{"compound": "subsurface interstitial F under the Si/Ti-terminated TiSi(210) surface", "system": "axes b < c < a, 1.0 F atoms/nm², most stable site up to 2.15 Å deep", "method": "r2SCAN+rVV10 on rescaled rev-vdW-DF2 geometries", "remark": "the same calculation in rev-vdW-DF2 missed its lab check on pure metals; a host atom moved far off its site", "F absorption energy relative to gas-phase HF − ½ H2 (negative = exothermic) [eV]": 1.31, "energy relative to adsorbed F [eV]": 2.88}
{"compound": "interstitial silicon in the subsurface region of stepped Rh(211)", "system": "Si coverage of 1.4 atoms/nm², most favorable site 2.15 to 4.3 Å beneath the surface", "method": "RPBE on rescaled rev-vdW-DF2 geometries", "remark": "the same calculation in rev-vdW-DF2 missed its lab check on pure metals; metastable, as a structure with a displaced host atom lies over 1 eV lower", "absorption energy (Si taken from solid Si, negative if exothermic) [eV]": 1.36, "energy relative to adsorbed Si [eV]": 3.42}
{"compound": "subsurface Cl interstitial in Ta(110)", "system": "Cl coverage of 1.6 atoms/nm², most favorable site 2.15 to 4.3 Å beneath the surface", "method": "BEEF-vdW on rescaled rev-vdW-DF2 geometries", "remark": "the same calculation in rev-vdW-DF2 missed its lab check on pure metals", "Cl absorption energy relative to gas-phase HCl − ½ H2 (negative = exothermic) [eV]": 3.06, "energy relative to adsorbed Cl [eV]": 5.40}
{"compound": "subsurface interstitial C under the ferromagnetic Ni(111) surface", "system": "2.1 C atoms/nm², most stable site up to 2.15 Å deep", "method": "RPBE on rescaled rev-vdW-DF2 geometries", "remark": "the same calculation in rev-vdW-DF2 missed its lab check on pure metals", "energy of absorption of carbon with respect to gaseous CH4 minus 2 H2 (negative when exothermic) [eV]": 1.88, "energy relative to adsorbed C [eV]": -0.47}
{"compound": "N-terminated ε-TaN(10-11) with subsurface interstitial P", "system": "P coverage of 1.2 atoms/nm², most favorable site 2.15 to 4.3 Å beneath the surface", "method": "RPBE on rescaled rev-vdW-DF2 geometries", "remark": "the same calculation in rev-vdW-DF2 missed its lab check on pure metals; a host atom moved far off its site", "energy change on absorbing one phosphorus atom from PH3 gas, leaving 3/2 H2 in the gas phase (negative if energy is released) [eV]": 6.72, "energy relative to adsorbed P [eV]": 8.38}
{"compound": "Si-terminated RhSi(011) (MnP type) with subsurface interstitial C", "system": "axis convention b < a < c, θ(C) = 1.3 nm⁻², preferred site between 2.15 and 4.3 Å deep", "method": "r2SCAN+rVV10 on rescaled rev-vdW-DF2 geometries", "remark": "the same calculation in rev-vdW-DF2 missed its lab check on pure metals; a whole plane shifted sideways, so it may depend on the slab's size", "energy of absorption of carbon with respect to gaseous CH4 minus 2 H2 (negative when exothermic) [eV]": 4.27, "energy relative to adsorbed C [eV]": 1.28}
{"compound": "subsurface interstitial Cl under the Al-terminated γ-TiAl(110) surface", "system": "indices of the four-atom cell, 1.5 Cl atoms/nm², most stable site 2.15 to 5 Å deep", "method": "BEEF-vdW on rescaled rev-vdW-DF2 geometries", "remark": "the same calculation in rev-vdW-DF2 missed its lab check on pure metals; metastable, as a structure with a displaced host atom lies lower", "Cl absorption energy relative to gas-phase HCl − ½ H2 (negative = exothermic) [eV]": 3.33, "energy relative to adsorbed Cl [eV]": 4.65}
{"compound": "subsurface interstitial S under the Si-terminated Mo3Si(110) surface", "system": "1.5 S atoms/nm², most stable site up to 2.15 Å deep", "method": "r2SCAN+rVV10 on rescaled rev-vdW-DF2 geometries", "remark": "the same calculation in rev-vdW-DF2 missed its lab check on pure metals; a host atom moved far off its site; metastable, as a structure with a displaced host atom lies lower", "ΔE_abs of S vs. gas-phase H2S − H2 (negative = exothermic) [eV]": 3.00, "energy relative to adsorbed S [eV]": 4.78}